Calculated properties

Formula; System; Functional; Remark; Transition-state Ru–O bond length for the bond being broken [Å]; O-H bond length in the transition state (forming bond) [Å]; abs(ν_imag) at the TS, rigid slab [cm⁻¹]; q_Bader(ads) at the TS [e]; E_ZPE(TS) − E_ZPE(IS) [eV]
reaction Ru(acac)3* + H* → Ru(acac)2* + Hacac* on Ru(10-11); Hacac: acetylacetone (enol), acac: acetylacetonate; rev-vdW-DF2; "close to its periodic image, so may depend on the cell's size; the saddle is only one stage's, and another may be higher; the barrier may be far too high, as the path may not begin at the reactant's lowest pose; DFT didn't follow the whole path"; 2.56; 0.98; 99; -1.43; 0.12